r2SCAN+rVV10 run on C5H4F2OS2 (No. 15), +1.5% biaxial strain parallel to (100), zero out-of-plane strain finished: strain-induced change in total energy = 0.518 meV atom⁻¹, ⟨σ∥⟩ (tension positive) = 0.404 GPa
SevenNet-l3i5 (machine-learned potential) run on Cr2B3 (Cmcm), -1% uniaxial strain along [010] finished: strain-induced change in total energy = 0.893 meV atom⁻¹, uniaxial stress σ (positive in tension) = -3.663 GPa
EAM (force field) run on Cu (copper) (No. 225), uniaxial strain ∥ [001]: +1.5% finished: strain-induced change in total energy = 0.575 meV atom⁻¹, uniaxial stress σ (positive in tension) = 1.069 GPa
GFN1-xTB (tight binding) run on Al5As4Sb (No. 82), uniaxial strain ∥ [001]: +1.5% finished: strain-induced change in total energy = 0.736 meV atom⁻¹, uniaxial stress σ (positive in tension) = 0.715 GPa
PET-OMAD-S (machine-learned potential) run on Cr2Ir (No. 227), ε_biax = +1% in the (001) plane finished: strain-induced change in total energy = 3.071 meV atom⁻¹, ⟨σ∥⟩ (tension positive) = 4.121 GPa
Stillinger-Weber (force field) run on Cd7ZnSeTe7 (R3m), +1% biaxial strain in the (0001) plane finished: strain-induced change in total energy = 1.753 meV atom⁻¹, ⟨σ∥⟩ (tension positive) = 0.856 GPa
PET-OMAD-S (machine-learned potential) run on Ge3Si4C3 (No. 160), uniaxial strain ∥ [11-20]: +3% finished: strain-induced change in total energy = 6.056 meV atom⁻¹, uniaxial stress σ (positive in tension) = 4.504 GPa
SevenNet-0+D3(BJ) (machine-learned potential) run on W2S3Se (No. 8), +2.4% biaxial strain parallel to (100), zero out-of-plane strain finished: strain-induced change in total energy = 16.22 meV atom⁻¹, ⟨σ∥⟩ (tension positive) = 5.756 GPa
PBEsol run on Al4CO4 (Cmc21), +1% biaxial strain in the (001) plane finished: strain-induced change in total energy = 1.711 meV atom⁻¹, ⟨σ∥⟩ (tension positive) = 2.357 GPa
PET-OMat-S (machine-learned potential) run on K2TiN2 (P-3m1), +2.4% biaxial strain in the (0001) plane, other dimensions held finished: strain-induced change in total energy = 10.95 meV atom⁻¹, ⟨σ∥⟩ (tension positive) = 3.638 GPa
PBEsol run on Ba3Ge4 (No. 65), -1.5% biaxial strain parallel to (001), zero out-of-plane strain finished: strain-induced change in total energy = 3.452 meV atom⁻¹, ⟨σ∥⟩ (tension positive) = -1.311 GPa
CHGNet 0.3.0 (machine-learned potential) run on CoRu5Sn6 (No. 12), ε_biax = +1.2% in the (001) plane finished: strain-induced change in total energy = 1.823 meV atom⁻¹, ⟨σ∥⟩ (tension positive) = 1.250 GPa